Computed values

With AFQMC on cohesion (with the RPA's size correction), we obtain for monoclinic AlGaO3 an atomisation energy per atom calculated with AFQMC of 5.70 eV per atom and a ratio of the correlation contribution to the total cohesive energy of 33 %.